Crystal; Space group; System; Functional; Remark; Result
C solute at the fcc Rh Σ3 (112)[1-10] STGB; -; interstitial, 2.83 solute atoms per nm²; LAK + Landauer transport; "the same calculation in r2SCAN missed its lab check on pure metals' clean boundaries; may not be converged"; "excess specific resistance relative to the clean boundary 0.023 fΩ m²; area-specific resistance 0.370 fΩ m²; mean electron reflectivity 46.3 %; areal Landauer conductance 1.250 ×10¹⁵ S/m²"
an adlayer of NO on Si-terminated HfSi(210) (axes b < c < a); -; 1.07 nm² cell; rev-vdW-DF2; -; "eΦ at an adsorbate coverage of 0.9 per nm² 4.84 eV; mean Bader charge per adsorbate at 0.9 per nm² -1.82 e; eΦ at an adsorbate coverage of 3.7 per nm² 5.95 eV; mean Bader charge per adsorbate at 3.7 per nm² -1.77 e; eΦ at an adsorbate coverage of 5.6 per nm² 6.19 eV; mean Bader charge per adsorbate at 5.6 per nm² -1.77 e"
gas-phase reaction Ir(C5Me5)(chd) → Ir(C5Me5) + chd; -; chd: 1,3-cyclohexadiene; a collision-limit estimate on CCSD(T)//PBE0-D3(BJ); not checked against measurements; "upper-limit estimate of log10(k∞ / s⁻¹) at T = 200 °C -28.9; upper-limit estimate of log10(k∞ / s⁻¹) at T = 300 °C -20.1; upper-limit estimate of log10(k∞ / s⁻¹) at T = 400 °C -13.9"
cubic Li2MgIn; Fm-3m; -; TASK; not checked against measurements; "ballistic conductance per unit area across the (001) plane 0.578 ×10¹⁵ S/m²; ballistic conductance per unit area across the (110) plane 0.596 ×10¹⁵ S/m²; ballistic conductance per unit area across the (111) plane 0.615 ×10¹⁵ S/m²; ⟨G/A⟩ in the ballistic limit, averaged over all plane normals 0.598 ×10¹⁵ S/m²"
a-Si3N4 with an areal density of 4.3 per nm² for NH2 and 4.3 per nm² for NH; -; "bis(ethylcyclopentadienyl)ruthenium adsorbed on a full inhibitor layer of CF3COOH (bound by CF3COOH + NH2* → C2O2F3* + NH3; 3.4 per nm²), less one molecule per cell,, 1.16 nm² cell, gas at 10 Pa"; transition-state theory on optB88-vdW//r2SCAN+rVV10; "not checked against measurements; one patch of a glass that a learned potential made; the slab has a lower form; with estimated vibrations"; log₁₀ of the equilibrium fractional surface coverage of the undissociated molecule at 250 °C, reactions excluded -4.4
low-density amorphous InGaZnO4 (5.53 g/cm³); -; In atom (bonded to 4 O at 2.01 to 2.14 Å), defect-free, quenched sample 7; LAK on r2SCAN geometries; "such values missed their lab check, which had only other elements; a learned potential made the glass"; ¹¹⁵In NMR quadrupolar coupling parameter C_Q 313 MHz
amorphous In-Ga-Zn oxide (In:Ga:Zn = 2:1:1); -; O atom (neighbours Zn at 1.96 Å (which has 4 O), In at 2.09 Å (6 O), In at 2.10 Å (6 O)), defect-free, quenched sample 2, 1 eV broadening, energy scale calibrated to ZnO's measured peak; r2SCAN with half a core hole; "not checked against measurements; a learned potential made the glass"; "oxygen K-edge photoabsorption cross section at peak 1 of 3 1.02 Mb; O K-edge XAS peak cross-section (peak 2 of 3) 1.17 Mb; O K-edge absorption cross section at the 3rd of 3 peaks 0.39 Mb"
gaseous acetylacetone (enol) (Hacac); -; "O atom (bonded to C; accepting an H bond from O), isolated molecule"; r2SCAN ΔSCF on r2SCAN+rVV10 geometries; -; "EB(O 1s) (E_vac = 0, calibrated to one experimental line) 537.21 eV; O 1s CLS relative to O coordinated to 2 H in an isolated H2O molecule -2.69 eV; initial-state contribution to the O 1s core-level shift relative to O bonded to 2 H in gas-phase H2O -0.41 eV; screening term in ΔEB(O 1s) relative to O bound to 2 H in H2O(g) -2.28 eV"